DFT results

compound; space group; system; theory; remark; result
bare Co(0001); -; "reaction Zr(NMe2)4 → C8H23N4Zr* + H* (by C-H scission; Zr(NMe2)4 = tetrakis(dimethylamido)zirconium), 0.84 nm² cell"; r2SCAN+rVV10; crowded by its periodic images; "dTS(C–H) of the bond cleaved in the reaction 1.48 angstrom; minimum possible magnitude of the transition state's imaginary frequency 788 cm^-1; zero-point energy correction to the transition-state energy relative to the separated reactants -0.08 eV"
amorphous InGaZnO_x (In/Ga/Zn molar ratio 10/1/1); -; "O atom (neighbours In at 2.11 Å (which has 5 O), In at 2.23 Å (4 O), In at 2.25 Å (5 O), In at 2.34 Å (5 O); 2.09 Å from the defect) at an O vacancy (charge +2; the missing O was bonded to 4 In; nearest metals In at 2.1 Å, In at 2.3 Å, In at 2.7 Å, In at 2.9 Å and In at 3.2 Å), broadened by 1 eV, energy scale aligned to the experimental peak of ZnO"; r2SCAN with a full core hole; "not checked against measurements; a learned potential made the glass"; "O K-edge XANES peak height (absolute cross section, peak 1 of 3) 1.20 Mb; O K-edge XAS peak cross-section (peak 2 of 3) 0.59 Mb; O K-edge XAS peak height (absolute cross section, 3rd of 3 peaks) 0.65 Mb"
the aqueous equilibrium [Co(H2O)6]²⁺ + C6H5O7³⁻ ⇌ [Co(C6H5O7)(H2O)3]⁻ + 3 H2O; -; ligand, in any protonation state: citrate; r2SCAN-D4/SMD//B3LYP-D4 with no outer waters; "the same calculation in ωB97M-V/SMD missed its lab check; the method's mean absolute error on like measurements is 8.8 log units"; binding constant expressed as log10 K at 25 °C 21.7
amorphous In-Ga-Zn oxide (In:Ga:Zn = 1:3:2); -; O atom (neighbours Ga at 1.84 Å (which has 4 O), Ga at 1.84 Å (4 O), Zn at 2.00 Å (4 O)), defect-free, quenched sample 1, rearranged to a lower form, 1 eV broadening, energy scale calibrated to ZnO's measured peak; r2SCAN with a full core hole; "such values missed their lab check; a learned potential made the glass"; "photon energy at which the O K-edge absorption cross section first reaches 0.25 Mb 532.58 eV; O K-edge XAS centroid (528–548 eV) 538.61 eV; O K-edge XAS peak position (1st of 2 peaks) 534.9 eV; E_peak (O K-edge XAS, 2nd of 2 peaks) 536.9 eV"
amorphous SiO2 with 4.1 OH per nm²; -; "surface Si atom (bonded to 3 O, and to C of the adsorbate; 1.4 Å below the adsorbate-free surface's top heavy atom) beside reacted CF2 (inserted into a surface Si-O bond), coverage 0.69 per nm²"; r2SCAN+rVV10; "one small patch, and a learned potential made the glass; the surface is metastable, as it has a lower form; other products may be lower"; "minimum bond distance r_min(Si–O) 1.60 angstrom; longest Si-O bond distance 1.65 angstrom; Si–C bond length to the adsorbate 1.94 angstrom"
elemental ruthenium (Ru); P63/mmc, #194; under [10-11] uniaxial tensile stress; r2SCAN; -; "min. Ru-Ru distance at max. stress (neighbors defined at zero strain) 2.57 angstrom; max. Ru-Ru interatomic distance at max. stress (zero-strain neighbor list) 2.98 angstrom"
low-density amorphous InGaZnO4 (4.75 g/cm³); -; 24 Ga atoms, defect-free, melt-quenched sample 8; LAK on r2SCAN geometries; "such values missed their lab check; a learned potential made the glass"; "site-averaged absolute value of C_Q for ⁷¹Ga (all Ga sites) 17.6 MHz; mean absolute value of C_Q (eQV_zz/h) for ⁷¹Ga in the 23 GaO4 units 17.3 MHz"
gas-phase dissociation GaMeBr → GaMe + Br; -; -; CCSD(T)//ωB97X-D3(BJ); not checked against measurements; bond dissociation energy (BDE) at 0 K 2.28 eV
gaseous NiCp2; -; -; r2SCAN-D4//PBE0-D3(BJ); -; broken-symmetry (BS) singlet energy referenced to the triplet 33.7 kJ/mol
electron-impact dissociative attachment of NiO(OH) gas forming Ni(OH) and O⁻; -; -; CCSD(T)//ωB97X-D3(BJ); "not checked against measurements; spin-contaminated"; thermochemical reaction threshold ΔE(0 K) 2.53 eV
molybdenum (Mo); Im-3m, #229; kink in a step parallel to the [1-11] direction on the (110) facet, kinked (11 7 -2) surface without reconstruction, kink separation 7.2 Å, terraces of width 8.6 Å, 9-coordinate molybdenum atom counting bonds up to 3.25 Å; PBEsol; -; "outward relaxation perpendicular to the vicinal surface relative to the bulk-terminated position -0.16 angstrom; average change from bulk in the lengths of bonds to neighboring atoms -2.2 %; centre of gravity of the occupied d states referenced to the Fermi energy -2.21 eV"
gas-phase reaction AlMe2(OSiMe3) → AlMe2 + OSiMe3; -; -; ωB97M-V//PBE0-D3(BJ); not checked against measurements; "DH_298 (bond dissociation enthalpy) 574.5 kJ/mol; ΔrG (298 K, 1 bar) 525 kJ/mol; ΔrG (500 K, 1 bar) 488 kJ/mol; ΔrG (700 K, 1 bar) 451 kJ/mol"
gas-phase dissociation AlMe(Me-amd) → Al(Me-amd) + CH3; -; Me-amd: N,N'-dimethylacetamidinato; B2GP-PLYP-D3(BJ)//ωB97X-D3(BJ); not checked against measurements; bond dissociation energy (BDE) at 0 K 2.02 eV
the gas-phase dissociative ionization e⁻ + Ir(CO)2(NO) → Ir(CO)(NO)⁺ + CO + 2 e⁻; -; -; ωB97M-V//ωB97X-D3(BJ); not checked against measurements; thermochemical reaction threshold ΔE(0 K) 10.00 eV
Cr(CO)6 adsorbed on Si(100)-(2×1), with one OH and one H on each dimer, and every OH on the same side of the row; -; coverage 0.85 per nm², intact; HSE06-D3//r2SCAN+rVV10; "not checked against measurements; the clean slab may have lower forms"; binding energy to the surface (negative if bound) -0.59 eV
bare Cu(111) slab; -; "reaction Ru(EtCp)2 → Ru(EtCp)* + EtCp* (Ru(EtCp)2 = bis(ethylcyclopentadienyl)ruthenium) at a full inhibitor layer of 3-hexyne (bound by hexyne → C6H9* + ½ H2; 2.7 per nm²), lateral cell area 1.48 nm², under 10 Pa of gas"; transition-state theory on r2SCAN+rVV10; "not checked against measurements; a surface atom is drawn up, over an unknown barrier; from a constrained structure, not a true saddle; with estimated vibrations"; "log10 of the forward prefactor in s⁻¹ at 250 °C, with the adsorbed state as the initial state 13.9; log10 of the rate constant from the adsorbed state in s⁻¹ at 250 °C -23.5"
HfZrO4; Pc; Fe on Hf's site, polar orthorhombic phase, Hf and Zr in alternate (001) planes, charge -1, spin 5/2, about C1 symmetry, nucleus: Hf with 7 O at 2.03 to 2.30 Å, 3.71 Å from the atom with the most spin; HSE06; "hardly checked against measurements for such a metal; the isotropic part lacks core polarization"; "hafnium-177 hyperfine interaction tensor eigenvalue closest to zero 1.19 MHz; principal component of A(¹⁷⁷Hf) with the second-largest magnitude 1.24 MHz; ¹⁷⁷Hf A-tensor eigenvalue of largest magnitude 1.85 MHz"
polar o-Hf0.5Zr0.5O2 with 6.25% of the cations replaced by Sr and 3.12% of the O sites left vacant as compensation; -; (001) film, 0% biaxial strain, Hf15Zr15Sr2O62 SQS cell, single domain, axis 1 = long axis, axis 3 ∥ P (fluorite reference); LDA; not checked against measurements; "elastic stiffness constant C44 85 GPa; elastic stiffness constant C55 81 GPa; elastic stiffness constant C66 108 GPa"
H2O adsorbed on Pt(111), with a quarter layer of O in fcc hollows (2×2); -; coverage 0.94 per nm², intact; r2SCAN+rVV10; not checked against measurements; binding energy to the surface (negative if bound) -0.62 eV
dissociation of MoSCl2⁻ into MoCl2 and S⁻ in the gas phase; -; -; ωB97M-V//ωB97X-D3(BJ); "not checked against measurements; unsure, as CCSD(T) disagrees"; 0 K dissociation energy 4.86 eV
amorphous InGaZnO_x (In/Ga/Zn molar ratio 3/1/2); -; "O atom (bonded to 4 Zn; 3.17 Å from the defect) at an O vacancy (charge +2; the missing O was bonded to 1 In, 1 Ga and 2 Zn; nearest metals Zn at 2.0 Å, Zn at 2.3 Å, In at 2.6 Å, Ga at 2.6 Å and In at 3.3 Å)"; HSE06 on r2SCAN geometries; "such values missed their lab check; a learned potential made the glass"; ¹⁷O QCC (C_Q) -1.48 MHz
LaNiPO; P4/nmm, #129; structure optimized with r2SCAN; HSE06 + Boltzmann transport with a constant mean free path; "the same calculation in r2SCAN missed its lab check; so anisotropic that a polycrystal's value can lie far from the mean; numerically unsure, as it hardly conducts in one direction"; apparent carrier density 1/(e·abs(⟨RH⟩)) at 295 K 9.89 ×10²² cm⁻³
amorphous HfO2 bearing 6.7 OH groups per square nanometer; -; "surface Hf atom (bonded to 6 O, and to S of the adsorbate; 3.3 Å below the adsorbate-free surface's top heavy atom) beside intact adsorbed PhSH, adsorbed at a surface density of 0.84 × 10¹⁴ per cm²"; r2SCAN ΔSCF on r2SCAN+rVV10 geometries; "its lab check passed, but had no case like this; one small patch, and a learned potential made the glass; less sure for a transition metal in a compound"; "Hf 4f7/2 binding energy shift relative to the substrate peak 0.24 eV; Hf 4f7/2 core-level shift excluding final-state screening, relative to the same line of the substrate 0.22 eV; Hf 4f7/2 final-state shift vs. the substrate line 0.02 eV"
amorphous Ga-Zn oxide (Ga:Zn = 5:1); -; "O atom (neighbours Ga at 1.90 Å (which has 3 O), Ga at 1.91 Å (5 O), Ga at 1.97 Å (5 O); 3.41 Å from the defect) at an O vacancy (charge +1; the missing O was bonded to 3 Ga; nearest metals Ga at 1.9 Å, Ga at 2.1 Å, Ga at 2.4 Å, Ga at 2.4 Å and Ga at 3.2 Å)"; LAK on r2SCAN geometries; "not checked against measurements; a learned potential made the glass; this form is never the stable one in HSE06"; "one-third of the trace of the ¹⁷O hyperfine tensor -64.4 MHz; principal ¹⁷O hyperfine coupling constant of smallest magnitude -52.6 MHz; ¹⁷O hyperfine principal value (intermediate in magnitude) -52.7 MHz; principal value of A(¹⁷O) with the largest magnitude -87.8 MHz"
individual Mo atom on the (110) surface of Ir; -; -; PBEsol; the same calculation in r2SCAN+rVV10 missed its lab check on metal adatoms; adatom adsorption energy, E_ads = E(slab+atom) − E(slab) − E(atom) -6.976 eV
hydrogen interstitial close to the amorphous HfO2/amorphous SiO2 interface; -; d = 4.0 Å from interface 2 into a-SiO2, bonding: 1 O (q = +1), 1 Si (q = -1); TASK; "one site in one model; a metastable level in HSE06; its depth differs with its charge; the same calculation in HSE06 missed its lab check"; (+1/0) charge transition level above the a-HfO2 VBM 3.82 eV
Al(CH3CH(CH2)CH3)(dmap) adsorbed on Al-terminated θ-CuAl2(001); -; dmap: 1-dimethylamino-2-propoxide; rev-vdW-DF2; -; "ΔΦ (after minus before adsorption) at one adsorbate per 1.83 nm² -0.94 eV; ω_max of the adsorbate (harmonic) 3055 cm^-1"
Co(PF3)2* fragmentation step giving Co(PF3)* + PF3* on a CoSi(100) slab with an Co/Si mixed termination; -; -; harmonic transition-state theory on rev-vdW-DF2; "this method missed its lab check on barriers; no saddle, as the path falls straight to the products"; log10(k_rev/s⁻¹) at 300 °C, per site at unit coverages 11.7
HfO2/SiO2 on Si(110); -; Si dangling bond (backed by three Si, a centre of the Pb family) near the interface, 0.9 Å into the Si from interface 1, the upper (110) face of Si against SiO2, total charge 0, reaction: Si• + H2 → Si-H + H; LC-ωPBE; "one path at one site in one model; the released atom ends up bonded, not free; the same calculation in HSE06 missed its lab check"; "Ea (forward) 1.30 eV; reverse reaction barrier 0.86 eV; reaction energy, ΔE 0.44 eV"
Ga–P bond cleavage in Ga(OH)2(H2O)-PH2 (a cluster model of GaP) by HF in aqueous solution; -; plus 4 explicit H2O, etchant conc. 1 M, route beginning with attachment of the incoming group to the metal; LC-ωPBE-D3(BJ)/SMD//B3LYP-D4; "this method missed its lab check; the metal has fewer neighbors than in many solids, so may react far more easily than its film; the metal may hold too few waters; ωB97M-V's barriers on metals are below measured ones"; "Gibbs free energy barrier at 25 °C (largest rise from the reactants or any preceding minimum, including off-path minima) 56.8 kJ/mol; decadic logarithm of the Eyring–Polanyi rate per bond in s⁻¹ at 25 °C with etchant at 1 mol dm⁻³ 2.8"
β-Si3N4(0001) with NH2 and NH coverages of 6.0 and 6.0 nm⁻²; -; band of the symmetric N-H stretch of weakly hydrogen-bonded NH2 bonded to Si (3 modes per cell) at the reacting site after the step N-H* + SiMe3(NMe2) → N-SiMe2(NMe2)* + CH4, cell area 1.5 nm²; r2SCAN+rVV10; "such values missed their lab check in r2SCAN+rVV10; the product may have lower forms"; "ω_harm (lowest mode of the band) 3462 cm^-1; maximum harmonic wavenumber among the band's modes 3497 cm^-1; harmonic vibrational frequency for an electric field normal to the surface 3463 cm^-1; harmonic vibrational wavenumber for polarisation in the surface plane 3489 cm^-1"
dissociation of adsorbed SiF2N(CH3)2 into adsorbed N(CH3)2 and SiF2 on the Si-terminated Mo3Si(110) surface; -; -; RPBE//rev-vdW-DF2; -; intrinsic activation energy of the surface step, from the adsorbed reactant 0.87 eV